{"formula": "an As vacancy with added O near the interface of Al2O3 on As-terminated In0.5Ga0.5As(001)", "case": "1.1 Å into the In0.5Ga0.5As from interface 1, the upper As-terminated (001) face of In0.5Ga0.5As against Al2O3", "xc": "TASK", "remark": "one site in one model; one charge is only metastable; the same calculation in HSE06 missed its lab check", "ε(+1/0) − E_VBM, In0.5Ga0.5As [eV]": 0.93}
{"formula": "Si-Ge bond oxidation in an aqueous medium with H2SO5 as the oxidizing agent (SiGe represented by a SiH(GeH3)(OH)-GeH3 cluster)", "case": "3 extra waters included explicitly, relative to the preassociated etchant at 1 M, multistep oxidation path", "xc": "LC-ωPBE-D3(BJ)/SMD//B3LYP-D4", "remark": "this method missed its lab check", "G(product complex) − G(separated reactants) at 25 °C [kJ mol⁻¹]": -448.2}
{"formula": "adsorbed iridium cluster of 4 atoms on clean monoclinic ZrO2(-111)", "case": "most favorable adsorption geometry found, cluster unreacted with the surface", "xc": "r²SCAN+rVV10", "remark": "this method missed its lab check", "E_f/atom, referenced to the bulk metal [eV]": 2.65, "average energy per atom needed to remove all atoms of the cluster from the surface to vacuum as free atoms [eV]": 4.93}
{"formula": "ligand-exchange pathway from Ga(CH3)3 + GeH4 to GaH(CH3)2 + GeH3CH3 in the gas phase", "xc": "ωB97X-D3(BJ)", "Ga–C interatomic distance for the bond that reacts in the first reactant [Å]": 1.97, "Ga–C Mayer bond order in the first reactant (reacting bond)": 1.03, "first reactant's Hirshfeld charge on gallium [e]": 0.52, "separation between the Ge and H atoms of the second reactant's reacting bond [Å]": 1.53, "Mayer's bond order for the reacting germanium-hydrogen bond in the second-listed reactant": 0.96, "Hirshfeld (stockholder) charge of germanium in the second reactant [e]": 0.24}
{"formula": "tetragonal niobium monoarsenide (NbAs)", "sg": "No. 109", "case": "freestanding 0.68 nm (112) film, 6 atomic layers thick, inequivalent surfaces, Nb-terminated top covered by an ordered nitrogen overlayer at 3.2 atoms nm⁻²", "xc": "r2SCAN meta-GGA", "remark": "magnetic here, unlike the bulk, perhaps spuriously; functionals differ widely on its moments", "max. site magnetic moment [Bohr magnetons]": 0.63, "min. on-site moment μ_min (negative if antiparallel to μ_max) [Bohr magnetons]": -0.13, "net magnetic moment per 13-atom cell (sum of atomic moments) [Bohr magnetons]": 0.88}
{"formula": "α-Al2O3", "sg": "R-3c", "case": "C on Al's site next to a vacancy of Al, charge +1, spin 3/2, about C1 symmetry, nucleus: O with 4 Al at 1.86 to 2.04 Å, 9.98 Å from the atom with the most spin", "xc": "PBEsol on HSE06 geometries", "remark": "a state with opposed spins is lower; the ground state is unsure", "isotropic part of the ¹⁷O hyperfine tensor [MHz]": -5.66, "¹⁷O anisotropic hfi parameter (A∥ − a)/2 [MHz]": -7.55, "¹⁷O NQCC [MHz]": 3.00, "Voronoi atomic spin population ρ [electrons]": 0.138}
{"formula": "Co(0001) (clean surface)", "case": "ordered monolayer of the carboxylic acid C12H24O3 (R-COOH → RCOO* + ½ H2, R = 11-hydroxyundecyl), grafting density 3.81 molecules/nm², 1 per simulation cell", "xc": "rev-vdW-DF2", "remark": "not checked against measurements", "average reaction energy per adsorbate (uncoated surface and gas as reference, negative = favourable) [eV]": -1.92, "reaction energy per unit area relative to the uncoated surface and gas-phase molecules (negative = favorable) [eV/nm²]": -7.3, "WF of the uncoated surface [eV]": 5.22}
{"formula": "zinc-blende GaP", "sg": "F-43m", "case": "Cr on Ga's site, in its lowest form at each charge", "xc": "DD-r²SCAN", "remark": "not checked against measurements", "charge-state transition level (0/+) referenced to the VBM [eV]": 0.39, "pressure coefficient of ε(+1/0) − EV [meV/GPa]": 3, "rate of change with pressure of EC − ET for the (+1/0) level [meV/GPa]": -21, "expt.": "GaP (F-43m): defect level above the valence band 0.5 eV (for Cr, donor (0/+), substitutional on cation site)"}
{"formula": "hexagonal gallium(III) nitride", "case": "phosphorus–lithium defect pair (P_N–Li_Ga), q = -2, C3v", "xc": "HSE06 at r²SCAN's lattice", "average Li–N bond length over 3 bonds to the defect Li [Å]": 1.994}
{"formula": "layered hexagonal Zn0.67Mg0.33O, held flat, with La substituted on 8.33% of cation sites and 4.17% of cation sites left vacant for charge compensation", "case": "cell and ions relaxed to zero stress, single Zn26Mg16La4O48 SQS cell", "xc": "DFT (PBEsol)", "remark": "not checked against measurements", "unit-cell edge length a [Å]": 3.518, "lattice parameter c [Å]": 4.400}
{"formula": "C_Hf near the a-HfO2/a-SiO2 interface", "case": "0.1 Å from interface 2 in a-SiO2, coordinated by 7 O", "xc": "r2SCAN meta-GGA", "remark": "one site in one model; includes a wider rearrangement of the stack; not converged with the cell's size; the same calculation in HSE06 missed its lab check", "E(0/-2) − EV, with EV of amorphous HfO2 [eV]": 2.91, "E(-2/-4) − EV, with EV of amorphous HfO2 [eV]": 3.86}
{"formula": "29.8 F/nm² adsorbed on the initially bare 4H-SiC (11-20) surface", "case": "1.07 nm² slab cell", "xc": "r²SCAN+rVV10", "remark": "a rebuilt layer, which a real surface needn't reach; this method missed its lab check on level shifts", "valence band maximum of the slab's upper half relative to vacuum [eV]": -6.35, "LUMO level of the upper half of the slab relative to vacuum [eV]": -5.10}
{"formula": "amorphous SiBCN with 8% H (modelled as Si28B24N54C8H10)", "case": "reaction Si-C + CH3OH → Si-OCH3 + H-C of one molecule with one Si-C bond, mean over 3 typical bonds", "xc": "rev-vdW-DF2 on r²SCAN+rVV10 geometries", "remark": "the same calculation in r2SCAN+rVV10 missed its lab check on reaction energies; the glass is a bond-switching model; this glass's gap and easiest reactions may be those of defects; many such bonds gave no path; at some sites the attacked bond doesn't fully break", "reaction energy ΔE referenced to the isolated molecule and the bare glass, negative if favorable [eV]": 2.79}
{"formula": "cubic copper (Cu)", "sg": "No. 225", "case": "decohesion at a (111) layer of manganese atoms substituting for copper, 1 Mn per 2 primitive in-plane unit cells (planar density 9.04 × 10¹⁴ cm⁻²), electrically neutral cell, fracture plane between layers initially 2.06 Å apart", "xc": "RPBE on rescaled r²SCAN geometries", "remark": "not checked against measurements", "Griffith work of fracture after relaxation (both fracture surfaces together) [J/m^2]": 2.37}
{"formula": "ZB gallium(III) arsenide", "case": "silicon–nitrogen defect pair (Si_Ga–N_As), charge 0, spin 1/2, about Cs symmetry, nucleus: As with 1 Si at 2.45 Å and 3 Ga at 2.48 to 2.51 Å, 2.45 Å from the atom with the most spin, mean of 2 alike", "xc": "DD-PBE0 on HSE06 geometries", "remark": "this charge is never the stable one; probably depends on the cell's size; rough, as it's sensitive to the k-mesh; the isotropic part lacks core polarization", "⁷⁵As isotropic hfcc [MHz]": 123, "axial hyperfine interaction parameter b for ⁷⁵As (where A∥ = a + 2b) [MHz]": 5.13}
{"formula": "cubic Mg3CdTe4", "sg": "No. 215", "case": "substitutional cobalt on the magnesium site (Co_Mg), alloy with an ordered atomic arrangement", "xc": "r²SCAN+rVV10 with HSE06 band edges", "remark": "a further charge may be stable; a charge may not be stable; this method missed its lab check", "most positive thermodynamically stable charge state [e]": 1}
{"formula": "MoO2Cl2 adsorbed on fluorinated rutile GeO2(110), with 5.6 terminal F and 5.6 bridging F per nm²", "case": "coverage 0.93 per nm², intact", "xc": "r²SCAN+rVV10", "remark": "at best metastable, as a reacted form is lower in r2SCAN+rVV10", "adsorbate charge state from Bader charge analysis (net charge, electron gain negative) [e]": 0.03, "E_vac(after adsorption) − E_vac(before adsorption) [eV]": 0.14}
{"formula": "non-crystalline In-Ga oxide of metal composition In:Ga = 1:2", "case": "O atom (bonded to 1 In and 2 Ga; 2.90 Å from the defect) (the lower in coupling of 2 such) at an O vacancy holding two H (charge 0; as two H on metals; the missing O was bonded to 2 In and 1 Ga; nearest metals Ga at 1.9 Å, Ga at 2.7 Å, In at 2.9 Å, Ga at 3.2 Å and In at 3.3 Å)", "xc": "r2SCAN meta-GGA", "remark": "such values missed their lab check; a learned potential made the glass", "NQCC C_Q for ¹⁷O [MHz]": 4.53, "asymmetry parameter η of the electric field gradient tensor": 0.77}
{"formula": "amorphous oxide with a metal composition of In:Ga:Zn = 2:1:3", "case": "O atom (bonded to 2 In, 1 Ga and 1 Zn at 1.98 to 2.22 Å), sample 3, generated by quenching, no defect introduced", "xc": "LAK on r²SCAN geometries", "remark": "such values missed their lab check; a learned potential made the glass", "NQCC C_Q for ¹⁷O [MHz]": 3.77}
{"formula": "an O vacancy near the interface of amorphous SiO2 on β-Ga2O3(-201)", "case": "6.1 Å into the β-Ga2O3 from interface 1, total charge 0, reaction: the O vacancy + H2 → 2 H on its cations", "xc": "r2SCAN meta-GGA", "remark": "one path at one site in one model; the H2 is bound to the site; the start is hardly a minimum; not checked against measurements", "initial-state energy relative to the isolated neutral site and gas-phase H2 [eV]": 2.21}
{"formula": "Mo(NH3)P(PF3)(ad) → Mo(NH3)(PF3)(ad) + P(ad) on β-Mo2N(001) (Mo/N-terminated)", "xc": "r²SCAN+rVV10//rev-vdW-DF2", "remark": "this method puts whole depositions too far uphill", "reaction energy at infinite separation of the adsorbed species [eV]": 0.60}
{"formula": "H⁺ release from aqueous [Pd(C2HO4)(H2O)3]⁺ with elimination of H2O to form dissolved [Pd(C2O4)(H2O)2]", "case": "ligand, in any protonation state: oxalate", "xc": "LC-ωPBE-D3(BJ)/SMD//B3LYP-D4 with no outer waters and a literature proton hydration energy", "remark": "the same calculation in ωB97M-V/SMD missed its lab check; the method's mean absolute error on like measurements is 4.1 log units", "pKa (25 °C)": -7.0}
{"formula": "bilayer of boron phosphide on WSSe (S-W-Se from the bottom) sliding from AbA Ba to AbA Cb stacking", "case": "stacking sequence read from the bottom up, capital letters denote anions, lattice-matched by strain", "xc": "rev-vdW-DF2", "remark": "not checked against measurements", "lattice parameter [Å]": 3.221, "electrostatic potential step change (top − bottom, in vacuum) [mV]": 87.1, "2D ferroelectric polarization (half the magnitude of the out-of-plane dipole change per area on switching) [pC/m]": 0.386}
{"formula": "SiMe4 adsorbed on bare MgO(100)", "case": "coverage 0.71 per nm², intact", "xc": "r²SCAN+rVV10", "shortest non-bonded adsorbate H to surface Mg distance [Å]": 2.60}